With PBEsol+DMFT, we obtain for Ba2LaRuO6 in R-3, rhombohedral ((0001) biaxial strain, ε = -1.5%) (remark: not the ground state) a largest screened d-shell local moment in the paramagnetic phase of 2.375 μ_B and a max. d-shell μ_inst of 2.690 μ_B. Calculations on Ga4AlSb5 in Imm2, orthorhombic with PET-OMAD-S (machine-learned potential) yield a lowest q = 0 optical phonon frequency ν_opt (minus sign if imaginary) of 44.80 cm⁻¹. With HSE06, we obtain for NiGaAl in F-43m, cubic a compression modulus of 120 GPa. With HSE06+BSE, we obtain for Ca4ClF7 in Pm, monoclinic a binding energy E_bind of the lowest momentum-direct exciton of 1.100 eV, an E_opt (first bright exciton) of 6.423 eV and an index of refraction at 589 nm (excitons included) of 1.599. Calculations on BaSrSn2Te4 in P2/m with r²SCAN yield a cell volume per atom of 37 A^3/atom. With PBEsol, we obtain for HfCo4Pt in F-43m, cubic (remark: without LO-TO splitting) an ω_max(Γ) of 343 cm⁻¹. Calculations on SrMgAg5 in I-4m2, tetragonal with PET-OMat-S (machine-learned potential) yield a cell volume per atom of 21 A^3/atom. With optPBE-vdW, we obtain for rhombohedral molybdenum(IV) sulfide (at p = 4 GPa) a computed bandgap energy of 0.7 eV.